Simulation summary

CH3CHCH/IrAl(110) with mixed Al/Ir termination by RPBE//rev-vdW-DF2 (remark: the same calculation in rev-vdW-DF2 missed its lab check) → reaction energy of formation from gaseous CH4 and gaseous H2 3.11 eV
monoclinic HfO2 (P21/c), interstitial Co, charge +1, spin 1, about Ci symmetry, nucleus: Hf with 7 O at 2.03 to 2.27 Å, 4.7 Å from the atom with the most spin, mean of 2 alike by HSE06 → local spin population from Voronoi analysis 0.002 electrons, Nd↑ − Nd↓ in the atom's PAW sphere 0.001 electrons
α-Al2O3(0001), hydroxylated, 15.3 bridging OH groups/nm², reaction O-H* + Mo(NtBu)2(NMe2)2 → O-Mo(NtBu)2(NMe2)* + HNMe2 (first ligand exchange), in-plane supercell area 1.37 nm² by r2SCAN+rVV10 → zero-point vibrational energy (ZPVE) correction to the barrier height, measured from the adsorbed state -0.08 eV, ZPE correction to the transition state energy, referenced to the separated reactants -0.07 eV, ZPE contribution to the adsorption energy of the precursor state before reaction 0.01 eV
decomposition of surface-bound CH3OH to surface-bound CH3O and hydrogen adatom on Ru(10-11) by harmonic transition-state theory on rev-vdW-DF2 (remark: this method missed its lab check on barriers) → log10 of the forward rate constant in s⁻¹ at 200 °C 9.3, log10 of the forward rate constant in s⁻¹ at 300 °C 9.8, log10 of the forward rate constant in s⁻¹ at 400 °C 10.3, log10 kb (s⁻¹ per site, unit coverages) at 300 °C 1.3, common logarithm of the reaction probability per molecule striking the surface from the gas at 300 °C -0.1